copper (Cu) [Fm-3m], substitutional F-S pair (both on Cu sites), separated by 3.74 Å, their lattice sites by 4.37 Å, 2 host atoms adjacent to both, 108-site supercell by PBEsol on rescaled r2SCAN geometries (remark: the same calculation in r2SCAN missed its lab check on indium's pairs in Cu and Ag) => E_bind (> 0 attractive, < 0 repulsive) -0.008 eV